Ru(0001) fully covered with fcc-site H, C atom (bonded to 2 H, C and Si) of intact adsorbed (3-aminopropyl)triethoxysilane, at a coverage of 0.63/nm² by r²SCAN+rVV10 (remark: at best metastable, as a reacted form is lower) -> minimum bond distance r$_{min}$(C–H) 1.09 Å, longest C–H bond length 1.10 Å, C-C bond distance 1.55 Å, r(C-Si) 1.86 Å, perpendicular height above the outermost heavy atom of the adsorbate-free substrate 4.6 Å
bare C54-TiSi2(001), C atom (in C2H6Al; bonded to 3 H and Al, and to Ti of the surface) of reacted AlHMe2 (split into C2H6Al (on Si and Ti) and H (on Si and Ti)), coverage 0.64 per nm² by r²SCAN+rVV10 (remark: the thin slab distorts; the surface is metastable, as it has a lower form; other products may be lower) -> minimum bond distance r$_{min}$(C–H) 1.09 Å, longest C–H bond length 1.11 Å, r(C-Al) 2.00 Å, C–Ti(surf) bond length 2.72 Å, perpendicular height above the outermost heavy atom of the adsorbate-free substrate 2.7 Å